First-principles data

| compound | symmetry | case | theory | N(E) within ~0.2 eV of E_F [states/eV per atom] | strain energy [meV per atom] | avg. in-plane stress (+ = tension) [GPa] |
|---|---|---|---|---|---|---|
| orthorhombic Ti2AgAl3 | #65 | (010) biaxial strain, ε_∥ = +1.5%, ε_⊥ = 0 | PBEsol | 0.513 | 5.877 | 3.806 |